DFT results

Within r2SCAN with half a core hole, an O atom (of a hydroxyl; neighbours In at 2.14 Å (which has 6 O), Zn at 2.21 Å (6 O); H at 0.981 Å; 0.98 Å from the defect) at interstitial H (charge +1; as a hydroxyl; nearest metals Zn at 2.5 Å, Zn at 2.5 Å, In at 2.6 Å, In at 2.8 Å and In at 3.1 Å) in non-crystalline InGaZnO$_4$ (convolved with a 1 eV broadening function, energies calibrated on the observed peak of ZnO) (remark: such values missed their lab check; a learned potential made the glass; includes a lasting rearrangement of the glass) is found to have an onset of the O K-edge absorption (where the cross-section reaches 0.25 Mb) of 532.25 eV, a centroid of the O K-edge absorption (over 528 to 548 eV) of 539.52 eV, a peak energy of the O K-edge absorption (1st of 3 peaks) of 533.5 eV, a peak energy of the O K-edge absorption (2nd of 3 peaks) of 535.8 eV and a peak energy of the O K-edge absorption (3rd of 3 peaks) of 539.2 eV.